Calculations on the orthorhombic Pd2Se2Y7(010) surface (space group Imm2) (7.6 Å slab) with DFT-r2SCAN yield an average nearest-neighbour interatomic distance of 2.800 Å, a film thickness (nucleus to nucleus) of 6.154 Å and a shortest interatomic distance of 2.695 Å.
With DFT-r2SCAN, we obtain for the (001) surface of Ta2Rh2In (space group I4/mmm) (8.4 Å film) a specific surface energy of 3.8 J m⁻².
Calculations on W substituting for V in BaVS2O8 (space group R-3) (1 in 4) with r²SCAN+rVV10 yield a net spin magnetic moment per cell of 11 μ_B and a maximum spin magnetic moment on a single atom of 2.449 μ_B.
With SevenNet-0 (machine-learned potential), we obtain for hexagonal Ga2Pt3Sr (space group P6/mmm) a VRH shear modulus G of 32.59 GPa, an aggregate Young's modulus Y (VRH) of 90.33 GPa, an elastic constant C11 of 159.7 GPa, an elastic constant C12 of 101.6 GPa, an elastic constant C13 of 118.3 GPa and an elastic constant C33 of 213.7 GPa.